Calculated properties

According to transition-state theory on r2SCAN+rVV10, the reaction O-H* + MoF6 → O-MoF5* + HF on O-terminated TiN(111) with 1 ML O on the sites of the next N layer and H on 1/3 of the O atoms (A = 0.93 nm², P = 10 Pa) (remark: this method missed its lab check on sticking probabilities; includes a rearrangement of the surface) has an Arrhenius activation energy of the reaction from the adsorbed state at 250 °C of 1.05 eV, a log₁₀ of the Arrhenius prefactor for the surface reaction starting from the adsorbed state, in s⁻¹, at 250 °C of 11.5 and a lg(k/s⁻¹) for the reaction starting from the adsorbed state, 250 °C of 1.3.

According to transition-state theory on optB88-vdW//r2SCAN+rVV10, the reaction aniline → C6H6N* + H* (by C-H scission, on the surface's metal atoms) on O-precovered Ru(0001) (θ = 0.25 ML, hcp hollows, 2×2 structure) (A = 1.01 nm², P = 10 Pa) (remark: r2SCAN+rVV10 missed its lab check on sticking probabilities) has an Arrhenius activation energy of the reaction from the adsorbed state at 250 °C of 1.07 eV, a lg(k/s⁻¹) for the reaction starting from the adsorbed state, 250 °C of 2.3, a log10 of the back-reaction rate constant in s⁻¹ at 250 °C of 7.7 and a log10 of the reactive uptake coefficient at 250 °C of -0.9.

At the transition-state theory on rev-vdW-DF2//r2SCAN+rVV10 level, the reaction O-H* + HfCl4 → O-HfCl3* + HCl at a full inhibitor layer of butyltrihydroxysilane (bound by Si(nBu)(OH)3 + H* → SiC4H11O2* + H2O; 2.8 per nm²), less one molecule per cell, on non-crystalline SiO2 with 4.1 surface OH groups per square nanometer (A = 1.45 nm², P = 10 Pa) (remark: not checked against measurements; one patch of a glass that a learned potential made; the slab has a lower form; the top may be a constrained point on the way into the layer; with estimated vibrations) shows an Arrhenius activation energy of the reaction from the adsorbed state at 250 °C of 0.55 eV, a lg(k/s⁻¹) for the reaction starting from the adsorbed state, 250 °C of 7.8, a log10 of the back-reaction rate constant in s⁻¹ at 250 °C of 8.7 and a log10 of the reactive uptake coefficient at 250 °C of 0.0.

According to transition-state theory on ωB97M-V//r2SCAN+rVV10, the reaction triazole → C2H2N3* + H* (by N-H scission, opening one of the surface's Si-N bonds; triazole = 1,2,4-triazole) on amorphous Si3N4 with 4.3 NH2 and 4.3 NH per nm² (1.16 nm² cell, gas at 10 Pa) (remark: r2SCAN+rVV10 missed its lab check on sticking probabilities; a lower path may exist; an unconfirmed saddle; its edge-sharing tetrahedra may be unusually reactive; one patch of a glass that a learned potential made; the slab has a lower form; with estimated vibrations) has an Arrhenius activation energy of the reaction from the adsorbed state at 250 °C of 0.93 eV, a lg(k/s⁻¹) for the reaction starting from the adsorbed state, 250 °C of 3.4, a log10 of the back-reaction rate constant in s⁻¹ at 250 °C of 5.4 and a log₁₀ of the forward reaction rate per surface site (s⁻¹) at 250 °C, back reaction ignored of 0.4.

At the transition-state theory on optB88-vdW//r2SCAN+rVV10 level, the reaction O-H* + Hf(NMe2)4 → O-Hf(NMe2)3* + HNMe2 (Hf(NMe2)4 = tetrakis(dimethylamido)hafnium) on surface-hydroxylated (-111)-oriented monoclinic HfO2 carrying 2.3 terminally bound and 2.3 bridged OH per nm² (A = 1.31 nm², P = 10 Pa) (remark: r2SCAN+rVV10 missed its lab check on sticking probabilities) shows an Arrhenius activation energy of the reaction from the adsorbed state at 250 °C of 0.22 eV, a lg(k/s⁻¹) for the reaction starting from the adsorbed state, 250 °C of 10.6, a log10 of the back-reaction rate constant in s⁻¹ at 250 °C of 10.5 and a log10 of the reactive uptake coefficient at 250 °C of 0.0.

At the transition-state theory on r2SCAN+rVV10 level, the reaction Zr(NMe2)4 → C8H23N4Zr* + H* (by C-H scission; Zr(NMe2)4 = tetrakis(dimethylamido)zirconium) at a full inhibitor layer of aniline (bound by aniline → C6H6N* + ½ H2; 2.0 per nm²) on bare W(110) (1.48 nm² cell, gas at 10 Pa) (remark: not checked against measurements; its electronic state is in doubt; with estimated vibrations) shows an Arrhenius activation energy of the reaction from the adsorbed state at 250 °C of 0.31 eV, a log₁₀ of the Arrhenius prefactor for the surface reaction starting from the adsorbed state, in s⁻¹, at 250 °C of 8.0 and a lg(k/s⁻¹) for the reaction starting from the adsorbed state, 250 °C of 4.9.

According to transition-state theory on rev-vdW-DF2//r2SCAN+rVV10, the reaction O-H* + MoCl5 → O-MoCl4* + HCl on amorphous WO3 with 4.1 OH per nm² (a model of tungsten's native oxide) (1.46 nm² cell, gas at 10 Pa) (remark: this method missed its lab check on sticking probabilities; a lower path may exist; one patch of a glass that a learned potential made) has an Arrhenius activation energy of the reaction from the adsorbed state at 250 °C of 1.06 eV, a lg(k/s⁻¹) for the reaction starting from the adsorbed state, 250 °C of 3.6, a log10 of the back-reaction rate constant in s⁻¹ at 250 °C of 12.1 and a log10 of the reactive uptake coefficient at 250 °C of -4.2.

According to transition-state theory on r2SCAN+rVV10, the reaction Ge-H* + SiH4 → Ge-SiH3* + H2 on Ge(100)-(2×1):H with one H per dimer atom (A = 1.28 nm², P = 10 Pa) (remark: this method missed its lab check on sticking probabilities; other bonds change too) has an Arrhenius activation energy of the reaction from the adsorbed state at 250 °C of 1.80 eV, a log₁₀ of the Arrhenius prefactor for the surface reaction starting from the adsorbed state, in s⁻¹, at 250 °C of 11.8, a lg(k/s⁻¹) for the reaction starting from the adsorbed state, 250 °C of -5.5, a log10 of the back-reaction rate constant in s⁻¹ at 250 °C of -9.6 and a log10 of the reactive uptake coefficient at 250 °C of -18.4.

According to transition-state theory on ωB97M-V//r2SCAN+rVV10, the reaction Ru(EtCp)* + H2 → RuH(EtCp)* + H* (with that H on an atom that held the fragment) on amorphous Al2O3 (7.2 OH per nm²) with Ru(EtCp)2 chemisorbed at a surface O-H site as O-Ru(EtCp)* after loss of one ethylcyclopentadiene molecule (A = 1.11 nm², P = 10 Pa) (remark: not checked against measurements; one patch of a glass that a learned potential made; the adsorbed molecule has a nearly broken bond; the slab has a lower form) has an Arrhenius activation energy of the reaction from the adsorbed state at 250 °C of 0.99 eV, a lg(k/s⁻¹) for the reaction starting from the adsorbed state, 250 °C of 3.5 and a log₁₀ of the forward reaction rate per surface site (s⁻¹) at 250 °C, back reaction ignored of -5.9.

At the transition-state theory on r2SCAN+rVV10 level, the reaction benzotriazole → C6H4N3* + H* (by C-H scission) on clean Mo(110) (A = 1.12 nm², P = 10 Pa) (remark: this method missed its lab check on sticking probabilities; with estimated vibrations) shows an Arrhenius activation energy of the reaction from the adsorbed state at 250 °C of 0.68 eV, a log₁₀ of the Arrhenius prefactor for the surface reaction starting from the adsorbed state, in s⁻¹, at 250 °C of 13.3, a lg(k/s⁻¹) for the reaction starting from the adsorbed state, 250 °C of 6.8, a log10 of the back-reaction rate constant in s⁻¹ at 250 °C of 3.6 and a log10 of the reactive uptake coefficient at 250 °C of 0.0.

At the transition-state theory on HSE06-D3(BJ)//r2SCAN+rVV10 level, the reaction C3H9OSi* + H2 → C3H10OSi + H* at a full inhibitor layer of (dimethylamino)trimethylsilane (bound by SiMe3(NMe2) + H* → SiC3H9* + C2H7N; 3.9 per nm²) on non-crystalline Ta2O5 with 4.7 surface OH groups per square nanometer (A = 1.27 nm², P = 10 Pa) (remark: r2SCAN+rVV10 missed its lab check on layers' densities and losses; one patch of a glass that a learned potential made; the slab has a lower form) shows an Arrhenius activation energy of the reaction from the adsorbed state at 250 °C of 1.52 eV, a lg(k/s⁻¹) for the reaction starting from the adsorbed state, 250 °C of -5.1, a log10 of the back-reaction rate constant in s⁻¹ at 250 °C of 12.9 and a log10 of the reactive uptake coefficient at 250 °C of -17.5.

According to transition-state theory on rev-vdW-DF2//r2SCAN+rVV10, the reaction O-H* + Ru(cymene)(chd) → O-Ru(cymene)(chd·H)* (Ru(cymene)(chd) = (1,3-cyclohexadiene)(p-cymene)ruthenium) on Cu2O(100) surface bearing 5.6 bridging OH groups per nm², representing the native oxide of copper (A = 1.43 nm², P = 10 Pa) (remark: this method missed its lab check on sticking probabilities; a lower path may exist; crowded by its periodic images) has an Arrhenius activation energy of the reaction from the adsorbed state at 250 °C of 1.31 eV, a lg(k/s⁻¹) for the reaction starting from the adsorbed state, 250 °C of -1.4 and a log₁₀ of the forward reaction rate per surface site (s⁻¹) at 250 °C, back reaction ignored of -6.8.

According to transition-state theory on rev-vdW-DF2//r2SCAN+rVV10, the reaction Hacac → C5H7O2* + H* (by C-H scission; Hacac = acetylacetone (enol)) on clean Co(0001) (A = 0.84 nm², P = 10 Pa) (remark: this method missed its lab check on sticking probabilities) has an Arrhenius activation energy of the reaction from the adsorbed state at 250 °C of 0.20 eV, a lg(k/s⁻¹) for the reaction starting from the adsorbed state, 250 °C of 10.4, a log10 of the back-reaction rate constant in s⁻¹ at 250 °C of 7.0 and a log10 of the reactive uptake coefficient at 250 °C of -0.1.

According to transition-state theory on rev-vdW-DF2//r2SCAN+rVV10, the reaction Mo(PhEt)2 → C16H19Mo* + H* (by C-H scission; Mo(PhEt)2 = bis(ethylbenzene)molybdenum) on clean Pt(111) (A = 1.07 nm², P = 10 Pa) (remark: this method missed its lab check on sticking probabilities; crowded by its periodic images; the adsorbed molecule has a nearly broken bond; with estimated vibrations) has an Arrhenius activation energy of the reaction from the adsorbed state at 250 °C of 1.21 eV and a lg(k/s⁻¹) for the reaction starting from the adsorbed state, 250 °C of 3.7.

At the transition-state theory on HSE06-D3(BJ)//r2SCAN+rVV10 level, the reaction Cl* + SiH4 → H* + SiH3Cl on Si0.5Ge0.5(100)-(2×1), with one Cl on each dimer atom (1.22 nm² cell, gas at 10 Pa) (remark: r2SCAN+rVV10 missed its lab check on sticking probabilities; one random arrangement of the alloy) shows an Arrhenius activation energy of the reaction from the adsorbed state at 250 °C of 1.26 eV, a lg(k/s⁻¹) for the reaction starting from the adsorbed state, 250 °C of -1.5, a log10 of the back-reaction rate constant in s⁻¹ at 250 °C of -0.2 and a log10 of the reactive uptake coefficient at 250 °C of -13.9.

At the transition-state theory on optB88-vdW//r2SCAN+rVV10 level, the reaction Hf(NMe2)4 → Hf(NMe2)3* + NMe2* (Hf(NMe2)4 = tetrakis(dimethylamido)hafnium) at a full inhibitor layer of 1-octanethiol (bound by OctSH → C8H17S* + ½ H2; 6.1 per nm²) on clean Cu(111) (A = 1.48 nm², P = 10 Pa) (remark: not checked against measurements; a structure isn't fully relaxed; a surface atom is drawn up, over an unknown barrier; from a constrained structure, not a true saddle; its electronic state is in doubt; with estimated vibrations) shows an Arrhenius activation energy of the reaction from the adsorbed state at 250 °C of 3.62 eV, a lg(k/s⁻¹) for the reaction starting from the adsorbed state, 250 °C of -24.9 and a log10 of the reactive uptake coefficient at 250 °C of -38.2.